Computed values

Within r2SCAN, amorphous Si54Al24La22 oxide (remark: a learned potential made the glass) is found to have a calculated gap with tail states of 4.42 eV.